First-principles data

compound  space group  system  method  remark  result  experiment
BeGaAlO4  Pnma  temperature: 300  r2SCAN  -  lattice thermal conductivity in its best direction at 300 K by the Boltzmann equation in r2SCAN 20.15 W/(m K); mean lattice thermal conductivity with one isotope of each element at 300 K by the Boltzmann equation in r2SCAN 16.22 W/(m K); share of the heat-carrying phonons' scattering that is by four-phonon collisions at 300 K by the Boltzmann equation in r2SCAN 3.2 %; free path beyond which half of the heat is carried at 300 K by the Boltzmann equation in r2SCAN 67.1 nm; lattice thermal conductivity along a at 300 K by the Boltzmann equation in r2SCAN 10.64 W/(m K); lattice thermal conductivity along b at 300 K by the Boltzmann equation in r2SCAN 17.38 W/(m K)  -
TiTaRu4AlSi  P4/mmm  temperature: 300  r2SCAN  without scattering by electrons  lattice thermal conductivity in its best direction at 300 K by the Boltzmann equation in r2SCAN 16.84 W/(m K); mean lattice thermal conductivity with one isotope of each element at 300 K by the Boltzmann equation in r2SCAN 18.93 W/(m K); lattice thermal conductivity along a at 300 K by the Boltzmann equation in r2SCAN 16.75 W/(m K); lattice thermal conductivity along b at 300 K by the Boltzmann equation in r2SCAN 16.75 W/(m K); lattice thermal conductivity along c at 300 K by the Boltzmann equation in r2SCAN 16.84 W/(m K)  -
Mg30CdZnO32  P4/mmm  -  r2SCAN  -  lattice thermal conductivity in its best direction at 300 K by the Boltzmann equation in r2SCAN 21.61 W/(m K)  -
CuPd2O3  Cccm  temperature: 300  r2SCAN+rVV10  without scattering by spins  lattice thermal conductivity in its best direction at 300 K by the Boltzmann equation in r2SCAN 65.97 W/(m K); mean lattice thermal conductivity with one isotope of each element at 300 K by the Boltzmann equation in r2SCAN 62.74 W/(m K); lattice thermal conductivity along a at 300 K by the Boltzmann equation in r2SCAN 48.65 W/(m K); lattice thermal conductivity along b at 300 K by the Boltzmann equation in r2SCAN 65.97 W/(m K); lattice thermal conductivity along c at 300 K by the Boltzmann equation in r2SCAN 60.74 W/(m K)  -
HgZn3Se4  P-43m  temperature: 300, grain: 50  r2SCAN+rVV10  -  lattice thermal conductivity in its best direction at 300 K by the Boltzmann equation in r2SCAN 2.88 W/(m K); mean lattice thermal conductivity with one isotope of each element at 300 K by the Boltzmann equation in r2SCAN 2.94 W/(m K); share of the heat-carrying phonons' scattering that is by four-phonon collisions at 300 K by the Boltzmann equation in r2SCAN 24.0 %; free path beyond which half of the heat is carried at 300 K by the Boltzmann equation in r2SCAN 17.2 nm; lattice thermal conductivity along a at 300 K by the Boltzmann equation in r2SCAN 2.88 W/(m K); lattice thermal conductivity along b at 300 K by the Boltzmann equation in r2SCAN 2.88 W/(m K)  -
ScGa3HO5  C2/m  -  r2SCAN  -  lattice thermal conductivity in its best direction at 300 K by the Boltzmann equation in r2SCAN 10.93 W/(m K)  -
3R-CuAlO2  -  temperature: 300, grain: 20  r2SCAN  -  lattice thermal conductivity in its best direction at 300 K by the Boltzmann equation in r2SCAN 73.94 W/(m K); mean lattice thermal conductivity with one isotope of each element at 300 K by the Boltzmann equation in r2SCAN 63.01 W/(m K); share of the heat-carrying phonons' scattering that is by four-phonon collisions at 300 K by the Boltzmann equation in r2SCAN 10.0 %; free path beyond which half of the heat is carried at 300 K by the Boltzmann equation in r2SCAN 83.6 nm; lattice thermal conductivity along a at 300 K by the Boltzmann equation in r2SCAN 56.17 W/(m K); lattice thermal conductivity along b at 300 K by the Boltzmann equation in r2SCAN 56.17 W/(m K)  thermal conductivity 3.5 W/(m K) (delafossite, 298 K)
K2Ba6Cd7Sn9Ge30  R3  temperature: 300  r2SCAN+rVV10  -  lattice thermal conductivity in its best direction at 300 K by the Boltzmann equation in r2SCAN 0.59 W/(m K); mean lattice thermal conductivity with one isotope of each element at 300 K by the Boltzmann equation in r2SCAN 0.57 W/(m K); share of the heat-carrying phonons' scattering that is by four-phonon collisions at 300 K by the Boltzmann equation in r2SCAN 15.1 %; free path beyond which half of the heat is carried at 300 K by the Boltzmann equation in r2SCAN 52.9 nm; lattice thermal conductivity along a at 300 K by the Boltzmann equation in r2SCAN 0.59 W/(m K); lattice thermal conductivity along b at 300 K by the Boltzmann equation in r2SCAN 0.59 W/(m K)  -
InGa7Se11  P1  temperature: 300  r2SCAN+rVV10  -  lattice thermal conductivity in its best direction at 300 K by the Boltzmann equation in r2SCAN 1.30 W/(m K); mean lattice thermal conductivity with one isotope of each element at 300 K by the Boltzmann equation in r2SCAN 1.17 W/(m K); share of the heat-carrying phonons' scattering that is by four-phonon collisions at 300 K by the Boltzmann equation in r2SCAN 15.0 %; free path beyond which half of the heat is carried at 300 K by the Boltzmann equation in r2SCAN 55.1 nm; lattice thermal conductivity along a at 300 K by the Boltzmann equation in r2SCAN 1.25 W/(m K); lattice thermal conductivity along b at 300 K by the Boltzmann equation in r2SCAN 1.06 W/(m K)  -
Cs3CuSn4  Pmmn  temperature: 300  r2SCAN  -  lattice thermal conductivity in its best direction at 300 K by the Boltzmann equation in r2SCAN 0.69 W/(m K); mean lattice thermal conductivity with one isotope of each element at 300 K by the Boltzmann equation in r2SCAN 0.41 W/(m K); share of the heat-carrying phonons' scattering that is by four-phonon collisions at 300 K by the Boltzmann equation in r2SCAN 17.3 %; free path beyond which half of the heat is carried at 300 K by the Boltzmann equation in r2SCAN 9.7 nm; lattice thermal conductivity along a at 300 K by the Boltzmann equation in r2SCAN 0.29 W/(m K); lattice thermal conductivity along b at 300 K by the Boltzmann equation in r2SCAN 0.25 W/(m K)  -
Cs2BiSb  P2_12_12_1  temperature: 300  r2SCAN+rVV10  -  lattice thermal conductivity in its best direction at 300 K by the Boltzmann equation in r2SCAN 0.38 W/(m K); mean lattice thermal conductivity with one isotope of each element at 300 K by the Boltzmann equation in r2SCAN 0.28 W/(m K); share of the heat-carrying phonons' scattering that is by four-phonon collisions at 300 K by the Boltzmann equation in r2SCAN 14.0 %; free path beyond which half of the heat is carried at 300 K by the Boltzmann equation in r2SCAN 8.0 nm; lattice thermal conductivity along a at 300 K by the Boltzmann equation in r2SCAN 0.23 W/(m K); lattice thermal conductivity along b at 300 K by the Boltzmann equation in r2SCAN 0.38 W/(m K)  -
NaGaTe2  I4/mcm  temperature: 300  r2SCAN+rVV10  -  lattice thermal conductivity in its best direction at 300 K by the Boltzmann equation in r2SCAN 2.09 W/(m K); mean lattice thermal conductivity with one isotope of each element at 300 K by the Boltzmann equation in r2SCAN 1.09 W/(m K); share of the heat-carrying phonons' scattering that is by four-phonon collisions at 300 K by the Boltzmann equation in r2SCAN 27.9 %; free path beyond which half of the heat is carried at 300 K by the Boltzmann equation in r2SCAN 6.5 nm; lattice thermal conductivity along a at 300 K by the Boltzmann equation in r2SCAN 0.56 W/(m K); lattice thermal conductivity along b at 300 K by the Boltzmann equation in r2SCAN 0.56 W/(m K)  -
Cu2AgSnP7  P21/m  temperature: 300  r2SCAN  -  lattice thermal conductivity in its best direction at 300 K by the Boltzmann equation in r2SCAN 3.49 W/(m K); mean lattice thermal conductivity with one isotope of each element at 300 K by the Boltzmann equation in r2SCAN 2.87 W/(m K); share of the heat-carrying phonons' scattering that is by four-phonon collisions at 300 K by the Boltzmann equation in r2SCAN 12.0 %; free path beyond which half of the heat is carried at 300 K by the Boltzmann equation in r2SCAN 41.2 nm; lattice thermal conductivity along a at 300 K by the Boltzmann equation in r2SCAN 2.78 W/(m K); lattice thermal conductivity along b at 300 K by the Boltzmann equation in r2SCAN 2.54 W/(m K)  -
RuOsBe2Ge2  P4mm  temperature: 300  r2SCAN  -  lattice thermal conductivity in its best direction at 300 K by the Boltzmann equation in r2SCAN 23.04 W/(m K); mean lattice thermal conductivity with one isotope of each element at 300 K by the Boltzmann equation in r2SCAN 23.19 W/(m K); share of the heat-carrying phonons' scattering that is by four-phonon collisions at 300 K by the Boltzmann equation in r2SCAN 7.8 %; free path beyond which half of the heat is carried at 300 K by the Boltzmann equation in r2SCAN 48.6 nm; lattice thermal conductivity along a at 300 K by the Boltzmann equation in r2SCAN 23.04 W/(m K); lattice thermal conductivity along b at 300 K by the Boltzmann equation in r2SCAN 23.04 W/(m K)  -
YTaRu4SnGe  P4/mmm  temperature: 300  r2SCAN  without scattering by electrons  lattice thermal conductivity in its best direction at 300 K by the Boltzmann equation in r2SCAN 11.10 W/(m K); mean lattice thermal conductivity with one isotope of each element at 300 K by the Boltzmann equation in r2SCAN 11.51 W/(m K); lattice thermal conductivity along a at 300 K by the Boltzmann equation in r2SCAN 11.10 W/(m K); lattice thermal conductivity along b at 300 K by the Boltzmann equation in r2SCAN 11.10 W/(m K); lattice thermal conductivity along c at 300 K by the Boltzmann equation in r2SCAN 8.49 W/(m K)  -
HgBe4TeSe3  R3m  temperature: 300  r2SCAN  -  lattice thermal conductivity in its best direction at 300 K by the Boltzmann equation in r2SCAN 17.71 W/(m K); mean lattice thermal conductivity with one isotope of each element at 300 K by the Boltzmann equation in r2SCAN 15.90 W/(m K); share of the heat-carrying phonons' scattering that is by four-phonon collisions at 300 K by the Boltzmann equation in r2SCAN 12.1 %; free path beyond which half of the heat is carried at 300 K by the Boltzmann equation in r2SCAN 38.8 nm; lattice thermal conductivity along a at 300 K by the Boltzmann equation in r2SCAN 17.71 W/(m K); lattice thermal conductivity along b at 300 K by the Boltzmann equation in r2SCAN 17.71 W/(m K)  -
Al2TeO6  P42/mnm  temperature: 300, grain: 20  r2SCAN  -  lattice thermal conductivity in its best direction at 300 K by the Boltzmann equation in r2SCAN 35.70 W/(m K); mean lattice thermal conductivity with one isotope of each element at 300 K by the Boltzmann equation in r2SCAN 33.75 W/(m K); share of the heat-carrying phonons' scattering that is by four-phonon collisions at 300 K by the Boltzmann equation in r2SCAN 1.7 %; free path beyond which half of the heat is carried at 300 K by the Boltzmann equation in r2SCAN 96.8 nm; lattice thermal conductivity along a at 300 K by the Boltzmann equation in r2SCAN 31.06 W/(m K); lattice thermal conductivity along b at 300 K by the Boltzmann equation in r2SCAN 31.06 W/(m K)  -
K6NaGeVO8  P21  -  r2SCAN  -  lattice thermal conductivity in its best direction at 300 K by the Boltzmann equation in r2SCAN 0.85 W/(m K)  -
MgCd3Te8  R-3  temperature: 300  r2SCAN+rVV10  -  lattice thermal conductivity in its best direction at 300 K by the Boltzmann equation in r2SCAN 0.91 W/(m K); mean lattice thermal conductivity with one isotope of each element at 300 K by the Boltzmann equation in r2SCAN 0.89 W/(m K); share of the heat-carrying phonons' scattering that is by four-phonon collisions at 300 K by the Boltzmann equation in r2SCAN 10.0 %; free path beyond which half of the heat is carried at 300 K by the Boltzmann equation in r2SCAN 24.7 nm; lattice thermal conductivity along a at 300 K by the Boltzmann equation in r2SCAN 0.91 W/(m K); lattice thermal conductivity along b at 300 K by the Boltzmann equation in r2SCAN 0.91 W/(m K)  -
SiS2  I-4  temperature: 300  r2SCAN  -  lattice thermal conductivity in its best direction at 300 K by the Boltzmann equation in r2SCAN 3.43 W/(m K); mean lattice thermal conductivity with one isotope of each element at 300 K by the Boltzmann equation in r2SCAN 1.76 W/(m K); share of the heat-carrying phonons' scattering that is by four-phonon collisions at 300 K by the Boltzmann equation in r2SCAN 21.9 %; free path beyond which half of the heat is carried at 300 K by the Boltzmann equation in r2SCAN 8.6 nm; lattice thermal conductivity along a at 300 K by the Boltzmann equation in r2SCAN 0.89 W/(m K); lattice thermal conductivity along b at 300 K by the Boltzmann equation in r2SCAN 0.89 W/(m K)  -
Tl2PdAs4Se6S2  P-1  -  r2SCAN+rVV10  -  lattice thermal conductivity in its best direction at 300 K by the Boltzmann equation in r2SCAN 0.45 W/(m K)  -
LaCoTeO6  P312  temperature: 300  r2SCAN  -  lattice thermal conductivity in its best direction at 300 K by the Boltzmann equation in r2SCAN 9.98 W/(m K); mean lattice thermal conductivity with one isotope of each element at 300 K by the Boltzmann equation in r2SCAN 9.37 W/(m K); share of the heat-carrying phonons' scattering that is by four-phonon collisions at 300 K by the Boltzmann equation in r2SCAN 4.2 %; free path beyond which half of the heat is carried at 300 K by the Boltzmann equation in r2SCAN 28.4 nm; lattice thermal conductivity along a at 300 K by the Boltzmann equation in r2SCAN 9.98 W/(m K); lattice thermal conductivity along b at 300 K by the Boltzmann equation in r2SCAN 9.98 W/(m K)  -
MgAlPS  R3m  temperature: 300  r2SCAN  -  lattice thermal conductivity in its best direction at 300 K by the Boltzmann equation in r2SCAN 45.81 W/(m K); mean lattice thermal conductivity with one isotope of each element at 300 K by the Boltzmann equation in r2SCAN 42.90 W/(m K); share of the heat-carrying phonons' scattering that is by four-phonon collisions at 300 K by the Boltzmann equation in r2SCAN 9.8 %; free path beyond which half of the heat is carried at 300 K by the Boltzmann equation in r2SCAN 86.1 nm; lattice thermal conductivity along a at 300 K by the Boltzmann equation in r2SCAN 45.81 W/(m K); lattice thermal conductivity along b at 300 K by the Boltzmann equation in r2SCAN 45.81 W/(m K)  -
ScIn(BO3)2  R-3  -  r2SCAN  -  lattice thermal conductivity in its best direction at 300 K by the Boltzmann equation in r2SCAN 14.70 W/(m K)  -
In2S3  P3_112  temperature: 300  r2SCAN  -  lattice thermal conductivity in its best direction at 300 K by the Boltzmann equation in r2SCAN 0.89 W/(m K); mean lattice thermal conductivity with one isotope of each element at 300 K by the Boltzmann equation in r2SCAN 0.86 W/(m K); share of the heat-carrying phonons' scattering that is by four-phonon collisions at 300 K by the Boltzmann equation in r2SCAN 11.7 %; free path beyond which half of the heat is carried at 300 K by the Boltzmann equation in r2SCAN 13.8 nm; lattice thermal conductivity along a at 300 K by the Boltzmann equation in r2SCAN 0.89 W/(m K); lattice thermal conductivity along b at 300 K by the Boltzmann equation in r2SCAN 0.89 W/(m K)  -
MoSi2-type OsAl2  -  temperature: 300  r2SCAN  -  lattice thermal conductivity in its best direction at 300 K by the Boltzmann equation in r2SCAN 23.36 W/(m K); mean lattice thermal conductivity with one isotope of each element at 300 K by the Boltzmann equation in r2SCAN 23.55 W/(m K); share of the heat-carrying phonons' scattering that is by four-phonon collisions in r2SCAN at 300 K 3 %; free path beyond which half of the heat is carried at 300 K by the Boltzmann equation in r2SCAN 67.0 nm; lattice thermal conductivity along a at 300 K by the Boltzmann equation in r2SCAN 23.36 W/(m K); lattice thermal conductivity along b at 300 K by the Boltzmann equation in r2SCAN 23.36 W/(m K)  -
Zn2BiSb3  P2_1/c  -  r2SCAN  -  lattice thermal conductivity in its best direction at 300 K by the Boltzmann equation in r2SCAN 6.11 W/(m K)  -
Sn2SeS  Pmn2_1  temperature: 300  r2SCAN+rVV10  -  lattice thermal conductivity in its best direction at 300 K by the Boltzmann equation in r2SCAN 3.03 W/(m K); mean lattice thermal conductivity with one isotope of each element at 300 K by the Boltzmann equation in r2SCAN 1.77 W/(m K); share of the heat-carrying phonons' scattering that is by four-phonon collisions at 300 K by the Boltzmann equation in r2SCAN 12.2 %; free path beyond which half of the heat is carried at 300 K by the Boltzmann equation in r2SCAN 12.2 nm; lattice thermal conductivity along a at 300 K by the Boltzmann equation in r2SCAN 3.03 W/(m K); lattice thermal conductivity along b at 300 K by the Boltzmann equation in r2SCAN 0.71 W/(m K)  -
ZnCoS2  I-42d  temperature: 300  r2SCAN  without scattering by spins  lattice thermal conductivity in its best direction at 300 K by the Boltzmann equation in r2SCAN 36.58 W/(m K); mean lattice thermal conductivity with one isotope of each element at 300 K by the Boltzmann equation in r2SCAN 38.10 W/(m K); lattice thermal conductivity along a at 300 K by the Boltzmann equation in r2SCAN 35.06 W/(m K); lattice thermal conductivity along b at 300 K by the Boltzmann equation in r2SCAN 35.06 W/(m K); lattice thermal conductivity along c at 300 K by the Boltzmann equation in r2SCAN 36.58 W/(m K)  -
KLa2Ga3Ge5As4O2  P2_1/m  temperature: 300  r2SCAN  -  lattice thermal conductivity in its best direction at 300 K by the Boltzmann equation in r2SCAN 9.15 W/(m K); mean lattice thermal conductivity with one isotope of each element at 300 K by the Boltzmann equation in r2SCAN 6.62 W/(m K); share of the heat-carrying phonons' scattering that is by four-phonon collisions at 300 K by the Boltzmann equation in r2SCAN 7.5 %; free path beyond which half of the heat is carried at 300 K by the Boltzmann equation in r2SCAN 35.4 nm; lattice thermal conductivity along a at 300 K by the Boltzmann equation in r2SCAN 8.11 W/(m K); lattice thermal conductivity along b at 300 K by the Boltzmann equation in r2SCAN 9.15 W/(m K)  -
SrPb4Se5  R-3m  -  r2SCAN+rVV10  -  lattice thermal conductivity in its best direction at 300 K by the Boltzmann equation in r2SCAN 1.01 W/(m K)  -
wurtzite SiC  -  temperature: 300, grain: 20  r2SCAN  -  lattice thermal conductivity in its best direction at 300 K by the Boltzmann equation in r2SCAN 501.66 W/(m K); mean lattice thermal conductivity with one isotope of each element at 300 K by the Boltzmann equation in r2SCAN 537.85 W/(m K); share of the heat-carrying phonons' scattering that is by four-phonon collisions at 300 K by the Boltzmann equation in r2SCAN 1.2 %; free path beyond which half of the heat is carried at 300 K by the Boltzmann equation in r2SCAN 954.0 nm; lattice thermal conductivity along a at 300 K by the Boltzmann equation in r2SCAN 501.66 W/(m K); lattice thermal conductivity along b at 300 K by the Boltzmann equation in r2SCAN 501.66 W/(m K)  SiC (α, P63mc): thermal conductivity 490 W/(m K) (in the basal plane)